First-principles data

crystal & space group & method & result \\
\hline
Sr3Pd6Sb5 & Pmmn, No. 59 & DFT (r2SCAN) & average QTAIM atomic volume of Sr 18.8 Å³; average QTAIM atomic volume of Pd 21.9 Å³; average QTAIM atomic volume of Sb 27.2 Å³ \\
EuZn13 & Fm-3c, No. 226 & DFT (r2SCAN) & average QTAIM atomic volume of Eu 21.1 Å³; average QTAIM atomic volume of Zn 15.2 Å³ \\
Y2Pt3GaSi4 & P-4m2, No. 115 & DFT (r2SCAN) & average QTAIM atomic volume of Y 15.0 Å³; average QTAIM atomic volume of Pt 25.1 Å³; average QTAIM atomic volume of Ga 15.1 Å³; average QTAIM atomic volume of Si 13.0 Å³ \\
CaGaSi & I41md, No. 109 & DFT (r2SCAN) & average QTAIM atomic volume of Ca 14.2 Å³; average QTAIM atomic volume of Ga 23.0 Å³; average QTAIM atomic volume of Si 26.2 Å³ \\
ordered Mg0.5Zn0.5Se0.5S0.5 & P3m1, No. 156 & DFT (r2SCAN) & average QTAIM atomic volume of Mg 6.4 Å³; average QTAIM atomic volume of Zn 14.3 Å³; average QTAIM atomic volume of Se 34.7 Å³; average QTAIM atomic volume of S 35.8 Å³ \\
Hf3Fe2Au & P4/mmm, No. 123 & DFT (r2SCAN) & average QTAIM atomic volume of Hf 14.5 Å³; average QTAIM atomic volume of Fe 17.6 Å³; average QTAIM atomic volume of Au 23.8 Å³ \\
Sr2NiAgAs4 & Amm2, No. 38 & DFT (r2SCAN) & average QTAIM atomic volume of Sr 18.9 Å³; average QTAIM atomic volume of Ni 14.3 Å³; average QTAIM atomic volume of Ag 20.5 Å³; average QTAIM atomic volume of As 25.5 Å³ \\
Pt2NiAl & Cmmm, No. 65 & DFT (r2SCAN) & average QTAIM atomic volume of Pt 19.6 Å³; average QTAIM atomic volume of Ni 10.3 Å³; average QTAIM atomic volume of Al 4.8 Å³ \\
Fr2CdSn & Cmcm, No. 63 & DFT (r2SCAN) & average QTAIM atomic volume of Fr 50.3 Å³; average QTAIM atomic volume of Cd 40.2 Å³; average QTAIM atomic volume of Sn 54.7 Å³ \\
Na4WO2N2 & P-1 & DFT (r2SCAN) & average QTAIM atomic volume of Na 9.2 Å³; average QTAIM atomic volume of W 13.2 Å³; average QTAIM atomic volume of O 19.9 Å³; average QTAIM atomic volume of N 22.5 Å³ \\
fluorite neptunium dioxide & - & r2SCAN+U & average QTAIM atomic volume of Np 15.6 Å³; average QTAIM atomic volume of O 12.3 Å³ \\
MnHfV2O6 & P1, No. 1 & r2SCAN+U & average QTAIM atomic volume of Mn 10.1 Å³; average QTAIM atomic volume of Hf 10.2 Å³; average QTAIM atomic volume of V 8.0 Å³; average QTAIM atomic volume of O 12.4 Å³ \\
MgMnSc2O6 & R-3 & r2SCAN+U & average QTAIM atomic volume of Mg 4.5 Å³; average QTAIM atomic volume of Mn 6.5 Å³; average QTAIM atomic volume of Sc 8.9 Å³; average QTAIM atomic volume of O 12.8 Å³ \\
koechlinite (Bi2MoO6) & - & DFT (r2SCAN) & average QTAIM atomic volume of Bi 18.5 Å³; average QTAIM atomic volume of Mo 9.0 Å³; average QTAIM atomic volume of O 13.3 Å³ \\
Fr2Se3 & Cmc21, No. 36 & r2SCAN+rVV10 & average QTAIM atomic volume of Fr 43.3 Å³; average QTAIM atomic volume of Se 35.7 Å³ \\
Ca2AgGe3 & Fddd, No. 70 & DFT (r2SCAN) & average QTAIM atomic volume of Ca 14.7 Å³; average QTAIM atomic volume of Ag 25.6 Å³; average QTAIM atomic volume of Ge 27.1 Å³ \\
orthorhombic perovskite praseodymium gallate & - & DFT (r2SCAN) & average QTAIM atomic volume of Pr 16.2 Å³; average QTAIM atomic volume of Ga 6.7 Å³; average QTAIM atomic volume of O 11.9 Å³ \\
MoPt2-type CrNi2 & - & DFT (r2SCAN) & average QTAIM atomic volume of Cr 10.0 Å³; average QTAIM atomic volume of Ni 11.7 Å³ \\
Cu2GaBSe4 & I-4 & DFT (r2SCAN) & average QTAIM atomic volume of Cu 14.9 Å³; average QTAIM atomic volume of Ga 14.4 Å³; average QTAIM atomic volume of B 7.2 Å³; average QTAIM atomic volume of Se 25.7 Å³ \\
CaYAu2 & P4/mmm, No. 123 & DFT (r2SCAN) & average QTAIM atomic volume of Ca 13.3 Å³; average QTAIM atomic volume of Y 15.9 Å³; average QTAIM atomic volume of Au 31.5 Å³ \\
Sr3Al2Si4 & C2/m & DFT (r2SCAN) & average QTAIM atomic volume of Sr 20.0 Å³; average QTAIM atomic volume of Al 14.4 Å³; average QTAIM atomic volume of Si 32.0 Å³ \\
ZrPd6Al & P4/mmm & DFT (r2SCAN) & average QTAIM atomic volume of Zr 12.3 Å³; average QTAIM atomic volume of Pd 17.0 Å³; average QTAIM atomic volume of Al 7.9 Å³ \\
Cu2Al & P-3m1, No. 164 & DFT (r2SCAN) & average QTAIM atomic volume of Cu 14.8 Å³; average QTAIM atomic volume of Al 7.3 Å³ \\
KEuO2 & P63/mmc, No. 194 & DFT (r2SCAN) & average QTAIM atomic volume of K 19.3 Å³; average QTAIM atomic volume of Eu 15.7 Å³; average QTAIM atomic volume of O 16.2 Å³ \\